Calculated properties

According to PBEsol, GeO4Sn (I-4m2, #119) (remark: doubtful: two programs disagree under PBEsol) has an isotropic average of the lattice thermal conductivity tensor at 300 K of 10.92 W/(m·K), a phonon thermal conductivity perpendicular to the c-axis at 300 K of 11.50 W/(m·K), a lattice thermal conductivity κL along c at 300 K of 9.766 W/(m·K) and a directionally averaged lattice thermal conductivity at 300 K without isotope scattering of 11.06 W/(m·K).
According to MACE-MPA-0 (machine-learned potential), Hf2O6PbSr (Imm2, #44) has a mean atomic volume of 14.1 Å3/atom.
At the HSE06 level, Hf2InO (R3m, #160) shows an E_form of -1.22 eV/atom.
According to HSE06, Br6CdIrRb (P312, #149) has a Γ-point frequency of the computational cell's topmost phonon branch of 224.8 cm-1.
According to HSE06, Al2MgO6Zr (P-3m1, #164) has a calculated minimum direct band gap of 3.244 eV.
According to HSE06, YScAg2S4 (Cmm2) has an E_form of -1.45 eV/atom.
At the r2SCAN level, MoSi6W2 (Fmmm, #69) shows a mean atomic volume of 13.4 Å3/atom.
According to PBEsol, Ba4I2STe (P2/m, #10) has a N(E) within ~0.2 eV of EF of 0.463 states/eV per atom, a GH of 15.66 GPa, a Young's modulus (Voigt–Reuss–Hill average) of 40.29 GPa, a Poisson's ratio (Voigt–Reuss–Hill average) of 0.286, a vL (polycrystal) of 3.167 km s⁻¹ and a shear sound speed (polycrystalline) of 1.733 km s⁻¹.
According to HSE06, AlAuSe2 (I-42d, #122) (remark: without LO-TO splitting) has a maximum zone-center phonon frequency (no LO-TO splitting) of 353 cm-1.
At the r2SCAN level, AgNiP (I4/mmm, #139) shows a density ρ of 7.671 g/cm³, a ⟨dNN⟩ of 2.370 Å, a cell length a of 3.802 Å, a length of lattice vector c of 11.83 Å and an average nearest-neighbor distance at the 9-coordinate Ag site of 2.794 Å.
At the PBEsol level, Au2CaGeTi (I-4m2, #119) shows a N(E) within ~0.2 eV of EF of 0.580 states/eV per atom, a GH of 26.61 GPa, a Young's modulus (Voigt–Reuss–Hill average) of 73.12 GPa, an elastic tensor component C11 of 111.0 GPa, an elastic tensor component C12 of 81.38 GPa and an elastic tensor component C13 of 90.93 GPa.
According to BEEF-vdW, Ag2CuSiSSe3 (Cm) has a N(E) within ~0.2 eV of EF of 0.712 states/eV per atom.
At the HSE06 level, SrZn4Pd (P-6m2) shows a mean atomic volume of 19.0 Å3/atom.
At the r2SCAN level, Cu2GaRh (P4/mmm, #123) (+3% strain along the [110] axis, no transverse cell relaxation) shows a ⟨dNN⟩ of 2.544 Å, a smallest first-neighbour distance of copper of 2.544 Å and a d_max from Cu to its first coordination shell of 2.675 Å.
According to AM05, WSe2 (P42/mnm) (remark: doubtful: it includes the strain energy of another functional's geometry) has an E_form of -0.06 eV/atom. Experiment gives WSe2 (P63/mmc) a formation enthalpy of -185.3 kJ/mol (298 K).
At the r2SCAN+D3(BJ) level, C2INO (P-1, #2) (external pressure of 4 GPa) shows a lowest zone-center optical phonon frequency (negative if imaginary) of 48.48 cm-1.